Simulation summary

| Formula | Space group | Theory | Result |
|---|---|---|---|
| Ti3CS | Cmcm, orthorhombic | DFT (r2SCAN) | lowest plasmon excitation energy 11.78 eV; width of the hyperbolic frequency range 0.00 eV |
| Rb3InNp3S8 | R-3m | hybrid DFT (HSE06) | theoretical energy gap 0.39 eV |
| CrTa14Ti | Cmmm, orthorhombic | DFT (r2SCAN) | mean spins by Hirshfeld partitioning (Cr) 2.31 μB |
| CoK2Te3O12 | R-3m, rhombohedral | DFT (r2SCAN) | atomic volume 13.7 Å3/atom |
| CoAlF5 | Immm | r2SCAN+U | largest local spin moment inside an integration sphere 2.61 Bohr magnetons |
| tetragonal CaHCl(001) covered by tetragonal BaSrTi2O6(110) [perovskite (100)] | - | r2SCAN+rVV10 with HSE06 band edges | band offset VBM(BaSrTi2O6) − VBM(CaHCl) 0.69 eV; band offset CBM(BaSrTi2O6) − CBM(CaHCl) -0.92 eV |
| AuCu3La2As4 | P-4m2, tetragonal | DFT (r2SCAN) | Au quadrupolar coupling constant C_Q (absolute value) 38.6 MHz; highest ν_NQR(Au) 19.3 MHz |
| AuPdY2 | Amm2, orthorhombic | DFT (r2SCAN) | V_zz(Au) -18.9 ×10²¹ V/m²; asymmetry parameter η of the Au EFG tensor 0.59 |